compound  symmetry  system  functional  remark  D(E) averaged from about 0.4 eV below to about 0.4 eV above E_F [states/eV per atom]
orthorhombic Ge2TiV  Pmm2, orthorhombic  -  PBEsol  -  0.711
monoclinic Au2I2PTe3  Pm, monoclinic  selenium substitutional on tellurium (site 3 of 3), ε_biaxial = -1%, strain plane (001) in the ordered-cell basis, Se doping level 8.33%  revPBE  doubtful  0.370
rhombohedral Bi  R-3m  -  LDA  -  0.236
ZrHfBr4Cl2  C2/m  -  rVV10  -  0.311